First-principles data

| Formula | Space group | Case | Theory | Remark | Result |
|---|---|---|---|---|---|
| Cl6 K2 Sn1 Sr1 | No. 146 | Ba replacing K (BaK) (site 2 of 2), substitution level 1/6 | DD-RSH-CAM | - | computed gap between filled and empty levels 3.386 eV; net spin moment of the cell 1 μB; largest spin moment on one atom 0.397 μB |
| As1 Ga2 P1 | No. 146 | Hg replacing Ga (HgGa) (site 3 of 4), 6.25% Hg doping | hybrid DFT (HSE06) | - | computed gap between filled and empty levels 0.000 eV |
| Al1 Cr1 | No. 62 | - | DFT (r2SCAN) | - | computed gap between filled and empty levels 0.000 eV |
| As4 Hf2 Pd4 Ti1 | No. 1 | - | optB88-vdW | - | computed gap between filled and empty levels 0.000 eV |
| Ga1 K1 Po2 | No. 140 | Pb replacing Ga (PbGa), substitution level 1/8 | DFT (LDA) | - | computed gap between filled and empty levels 0.000 eV |
| Ag1 In3 P2 Te2 | No. 115 | Ge replacing P (GeP), 12.5% Ge doping | DFT-PBEsol | - | computed gap between filled and empty levels 0.000 eV |
| Ti3Al | P63/mmc | Rh substituting for Al, 1 in 6 | HSE12 | - | computed gap between filled and empty levels 0.000 eV |
| orthorhombic AgCNS | - | Ge replacing S (GeS), substitution level 1/8 | hybrid DFT (HSE06) | doubtful | computed gap between filled and empty levels 0.752 eV |
| As4 In7 P1 Sb2 | No. 160 | - | r2SCAN+D3(BJ) | - | computed gap between filled and empty levels 0.000 eV |
| GaAlSb2 | P-4m2 | neutral Sb vacancy (next to 2 Al and 2 Ga), 48-atom cell | vdW-DF-cx | - | computed gap between filled and empty levels 0.000 eV |
| Cl6 K1 Mn1 Sb1 | No. 149 | neutral Cu interstitial (Cu(i)), simulation box of 27 atoms | hybrid DFT (HSE06) | - | computed gap between filled and empty levels 1.680 eV; net spin moment of the cell 14 μB; largest spin moment on one atom 4.568 μB |
| 2H-tungsten ditelluride | No. 194 | Pb replacing W (PbW), substitution level 1/8 | hybrid DFT (HSE06) | doubtful: a hybrid seldom loses a moment, so this one has probably kept a false state from its start | computed gap between filled and empty levels 0.000 eV; net spin moment of the cell 0.000 μB; largest spin moment on one atom 0.000 μB |
| M'-type lutetium tantalate | - | Mo replacing Lu (MoLu), substitution level 1/4 | DD-PBE0 | - | computed gap between filled and empty levels 3.421 eV; net spin moment of the cell 3 μB; largest spin moment on one atom 2.501 μB |
| chalcopyrite cadmium germanium phosphide | No. 122 | Co replacing Ge (CoGe), substitution level 1/8 | hybrid DFT (HSE06) | - | computed gap between filled and empty levels 0.000 eV; net spin moment of the cell 1 μB; largest spin moment on one atom 1.590 μB |
| Br1 F2 Ge1 Tl1 | No. 2 | neutral missing Br atom (VBr), simulation box of 30 atoms | DD-r2SCANH | - | computed gap between filled and empty levels 2.300 eV; net spin moment of the cell 1 μB; largest spin moment on one atom 0.298 μB |
| Al1 As7 Ga2 In4 | No. 8 | neutral missing Ga atom (VGa) (site 1 of 2), simulation box of 42 atoms | hybrid DFT (HSE06) | - | computed gap between filled and empty levels 0.000 eV |
| Al5 As3 Ga1 Sb3 | No. 156 | P replacing As (PAs) (next to 1 Al and 3 Ga), substitution level 1/12 | DFT (LDA) | - | computed gap between filled and empty levels 0.000 eV |
| Hg3 Mg1 Te5 Zn1 | No. 8 | - | SOGGA | - | computed gap between filled and empty levels 0.000 eV |
| cubic double perovskite strontium aluminum tantalate | - | Ru replacing Ta (RuTa), substitution level 1/4 | hybrid DFT (HSE06) | - | computed gap between filled and empty levels 2.884 eV; net spin moment of the cell 3 μB; largest spin moment on one atom 1.795 μB |
| MgCdZnSe3 | Imm2 | neutral H interstitial, 30-atom cell | hybrid DFT (HSE06) | - | computed gap between filled and empty levels 1.321 eV; net spin moment of the cell 1 μB; largest spin moment on one atom 0.464 μB |
| SrPdPt2O6 | Cmmm | Bi substituting for Pd, 1 in 4 | AK13 | doubtful: a missing or small moment may come from starting with too little spin, or none | computed gap between filled and empty levels 0.000 eV |
| Hf2 S3 Se1 | No. 156 | As replacing S (AsS) (site 1 of 3), substitution level 1/12 | HSE06+D3(BJ) | - | computed gap between filled and empty levels 0.000 eV |
| antifluorite Mg2Ge | Fm-3m | S substituting for Ge, 12.5% S | DD-RSH-CAM | - | computed gap between filled and empty levels 0.000 eV; largest spin moment on one atom 0.000 μB |
| BaAuSb | P63/mmc | neutral Au-on-Sb antisite, 24-atom cell | SG4 | - | computed gap between filled and empty levels 0.000 eV |
| Bi2 S4 Sr1 | No. 63 | As replacing S (AsS) (next to 4 Bi), 4.17% As doping | vdW-DF2 | - | computed gap between filled and empty levels 0.113 eV |
| C1 Cl1 O2 Pb1 | No. 12 | B replacing C (BC), substitution level 1/8 | optB86b-vdW | - | computed gap between filled and empty levels 0.707 eV |
| Cd3Zn5Se8 | Pmm2 | neutral H interstitial, 32-atom cell | RS-DDH | - | computed gap between filled and empty levels 0.000 eV |
| Al4 Ga3 N7 | No. 160 | P replacing N (PN) (site 7 of 7), 14.3% P doping | hybrid DFT (HSE06) | - | computed gap between filled and empty levels 0.000 eV |
| Al7P2As3Sb2 | R3m | neutral P vacancy (site 2 of 2), 56-atom cell | DFT (r2SCAN) | - | computed gap between filled and empty levels 0.000 eV |
| Ba1 F6 Os1 | No. 166 | Pb replacing Ba (PbBa), substitution level 1/4 | hybrid DFT (HSE06) | - | computed gap between filled and empty levels 2.168 eV; net spin moment of the cell 8 μB; largest spin moment on one atom 1.253 μB |
| monoclinic wolframite scandium niobate | - | K replacing Sc (KSc), substitution level 1/8 | MS-PBEl | - | computed gap between filled and empty levels 1.501 eV |
| Cd1 Cu2 S2 Se2 Sn1 | No. 5 | - | hybrid DFT (HSE06) | - | computed gap between filled and empty levels 0.963 eV |